DFT results

α-quartz SiO2(0001) with 9.7 F per nm², recoil ejection of O from the surface, kick along the outward normal to the O atom, which has 2 O-Si bonds to the surface and lies 1.87 Å below the highest atom, 1.44 nm² cell at 0 K | RPBE on r²SCAN geometries (remark: not checked against measurements) | unrelaxed removal energy of neutral O (all atoms fixed): 8.73 eV
bare ruthenium(0001), (ethylcyclopentadienyl)(pyrrolyl)ruthenium adsorbed on a full inhibitor layer of butanethiol (bound by BuSH → C4H9S* + ½ H2; 5.7 per nm²), in-plane cell area 1.57 nm² | r²SCAN+rVV10 | shortest H···H distance between the molecule and an inhibitor: 2.17 Å | h(Ru) of the precursor above the uppermost heavy atom of the unperturbed layer: 3.4 Å | Q_Bader(adsorbate): 0.01 e
interstitial oxygen in low-density amorphous InGaZnO4 (5.53 g/cm³), peroxide configuration when the defect charge is 0, one O coordinated by Ga (1.99 Å) and two Zn (2.10, 2.43 Å), the other by two Zn (1.98, 2.01 Å), Fermi energy at the conduction band edge, relative to ½O2 | HISS (remark: a learned potential made the glass; not checked against measurements, and a related check on crystals missed; one site in one model) | defect formation energy, q = 0: 0.24 eV | defect formation energy, q = -2: -2.66 eV
antiparallel-stacked PtS2 bilayer in the AbC AcB configuration, εxx = εyy = -4%, atomic planes listed from the bottom, A/B/C for anions and a/b/c for cations | HSE06 on r²SCAN+rVV10 geometries (remark: not checked against measurements) | calculated Eg: 2.07 eV
a shorted capacitor of tetragonal (P4mm) BaTiO3 (001) between SrO-ended SrRuO3(001) electrodes, 17 cation planes thick, ending in TiO2, at -0.6% biaxial strain, cubic perovskite SrRuO3 strained to fit the film, abrupt single-domain model, planes counted from the interface that the polarization points away from | r²SCAN+rVV10 (remark: not checked against measurements) | Fermi-level density of states of cation layer 7: 1.4e-06 per eV per cation | Fermi-level density of states of cation layer 8: 2.7e-08 per eV per cation | Fermi-level density of states of cation layer 9: 6.9e-07 per eV per cation | Fermi-level density of states of cation layer 10: 4e-08 per eV per cation | Fermi-level density of states of cation layer 11: 7.5e-06 per eV per cation | Fermi-level density of states of cation layer 12: 7e-07 per eV per cation
Si(100)-(2×1), with one OH and one H on each dimer, and every OH on the same side of the row, surface Si atom (bonded to H and 2 Si, and to C of the adsorbate; 1.4 Å below the adsorbate-free surface's top heavy atom) beside reacted MeCHO (inserted into a surface Si-Si bond), coverage 0.85 per nm² | PBEsol ΔSCF on r²SCAN+rVV10 geometries (remark: other products may be lower) | BE(Si 2p3/2) relative to E_vac of the surface prior to adsorption (single-line experimental calibration): 104.01 eV | silicon 2p3/2 core-electron binding energy shift (ΔCEBE) from the same level in the substrate: 0.30 eV
polar orthorhombic HfO2 (space group 29) with a cation-site Ce fraction of 18.8%, zero external stress, one special quasi-random Hf26Ce6O64 cell, domain-wall-free switching with interchange of the spacer and polar layers | PBEsol (remark: the same calculation in r2SCAN+rVV10 missed its lab check; another path to the same state is lower; real films switch at far lower fields) | ideal coercive field from the steepest point of the switching energy profile, forward: 13.5 MV/cm | intrinsic coercive field for backward switching, from the steepest slope of the energy path: 13.4 MV/cm
bare TiN(100), reaction acetone → C3H6O* (in which its C bonds to the surface's N), 1.16 nm² cell, gas at 10 Pa | transition-state theory on r²SCAN+rVV10 (remark: this method missed its lab check on sticking probabilities; with estimated vibrations) | log10 of the forward prefactor in s⁻¹ at 250 °C, with the adsorbed state as the initial state: 14.2 | log10 of the rate constant from the adsorbed state in s⁻¹ at 250 °C: 7.5
H_i defect in amorphous In-Ga-Zn oxide, cation ratio In:Ga:Zn = 3:2:1, mean over samples | r²SCAN + transition-state theory (remark: a learned potential made the glass; the activation energy is too high, to judge by measurements) | log₁₀(D / cm² s⁻¹) at 100 °C for EF = E_CBM, including trapping at q = -1: -16.8 | log₁₀(D / cm² s⁻¹) at 200 °C for EF = E_CBM, including trapping at q = -1: -13.5 | log₁₀(D / cm² s⁻¹) at 300 °C for EF = E_CBM, including trapping at q = -1: -11.4 | log₁₀(D / cm² s⁻¹) at 400 °C for EF = E_CBM, including trapping at q = -1: -10.0
single Mo adatom on monolayer MoS2 under 1.5% of biaxial tension | r²SCAN+rVV10 (remark: this method missed its lab check on metal adatoms; the adatom is metastable, as it's lower once it enters or rearranges the surface) | adatom adsorption energy E_ads (gas-phase atom as zero, negative if bound): -1.327 eV
O impurity on an interstitial site at the 35.4° Σ27 (1 -4 1)/(-11 -4 5) asymmetric boundary in bcc W, site ranked 1 of 88 by stability with a machine-learned interatomic potential (1 = most stable), 0.78 solute atoms/nm² | r²SCAN (remark: not checked against measurements) | solute segregation energy with respect to the most stable solute site in bulk W (negative for attraction): -3.26 eV
charge-compensated Be-doped HfO2, space group Pbcn (No. 60), 3.12% cation-site doping, 1.56% of O sites vacant, relaxed lattice parameters and positions (zero stress), one Hf31BeO63 SQS, no configurational averaging | r²SCAN+rVV10 | average effective coordination number of Be: 3.0 | average bond length of Be: 1.571 Å | average effective coordination number of Hf: 5.8 | average bond length of Hf: 2.077 Å | average effective coordination number of O: 2.8 | average bond length of O: 2.054 Å